DFT results

Ge7Mn2Y3 in Cmmm, Si-for-Ge substitution (Si_Ge) (site 2 of 4), dopant: Si, 7.14% by PBEsol -> DOS near EF (about ±0.4 eV) 0.584 states/eV per atom
Pt14RhW in P4/mmm, neutral Rh antisite on the Pt site (Rh_Pt) (site 5 of 5), 32 atoms per supercell by PBEsol -> DOS near EF (about ±0.4 eV) 1.217 states/eV per atom
AlGa2N2P in P63mc, Si-for-P substitution (Si_P), site fraction 1/6 by optB88-vdW -> DOS near EF (about ±0.4 eV) 0.073 states/eV per atom
Ca4LaSr2 in P3m1 by r²SCAN -> DOS near EF (about ±0.4 eV) 1.325 states/eV per atom